Simulation summary

Within r²SCAN, lithium aluminum niobium oxide (Li3Al2Nb3O12) in R-3 is found to have a ΔHf of -2.9 eV per atom.
SrInN in P4/nmm was studied in PBEsol, where its crystallographic density Dx equals 5.91 g/cm^3 and its electronic DOS g(EF) equals 0.18 per eV per atom.
lithium silver fluoride (LiAgF4) in I4/mcm was studied in HSE06, where its calculated direct band gap equals 3.22 eV.
Within r²SCAN, strontium gold germanide (SrAu3Ge) in I4mm is found to have a magnetic moment of 0.0 Bohr magnetons per atom.